DFT results

At the DFT (r2SCAN) level, tetragonal Al₅Mn₃ [P4/mmm, No. 123] shows a modulus of rigidity of 61 GPa and a tensile modulus of 154 GPa.
At the GW (G0W0@HSE06) level, tetragonal Ba₂TeF₂ [I4/mmm, No. 139] shows a calculated energy gap of 4.29 eV.
According to r²SCAN+rVV10, orthorhombic NbAgRb₂Se₄ [Fddd, No. 70] has a ΔHf of -1.08 eV per atom.
At the DFT (r2SCAN) level, rhombohedral Cu₄KAs₂ [R3̄m, No. 166] shows a ΔHf of -0.23 eV per atom.
At the DFT (r2SCAN) level, the (310) cubic PtTi₃ surface [Pm3̄n, No. 223] shows a work function Φ of 3.86 eV.
At the the relaxation of a second structure type (r²SCAN) level, cubic molybdenum monocarbide [F4̄3m, No. 216] (type: rock salt) shows a volume change on transformation to the rock-salt structure of -19.1 % and a change in DFT band gap on transformation to the rock-salt structure of 0.00 eV.
At the DFT (r2SCAN) level, CsO2 [C2/m] shows a modulus of rigidity of 8 GPa and a tensile modulus of 22 GPa.
According to hybrid DFT (HSE06), orthorhombic HfPS [Immm, No. 71] has a calculated density of 7.60 g/cm^3 and a formation energy ΔEcp relative to the most competing phases of -10 meV/atom.
According to r²SCAN+rVV10, monoclinic KMgPO₄·6H₂O [P2₁, No. 4] has a ΔHf of -1.56 eV per atom. Measurements on KMgPO4(H2O)6 (Pmn21) find a formation enthalpy of -3724.3 kJ/mol (298 K).
At the DFT (r2SCAN) level, the (102) surface of MgIn2GeN4 [I-42m] shows an E_vac − E_VBM of 5.05 eV.
At the DFT (r2SCAN) level, hexagonal Co₃W [P6̄m2, No. 187] shows a calculated density of 12.21 g/cm^3, a formation energy ΔEcp relative to the most competing phases of 305 meV/atom, an atomisation energy per atom of 5.23 eV per atom and an electronic density of states at the Fermi level N(EF) of 0.93 per eV per atom.
According to r²SCAN+U, the (130) surface of Ni3(AsO4)2 [Cmce] has a surface energy per unit area of 1.19 J/m².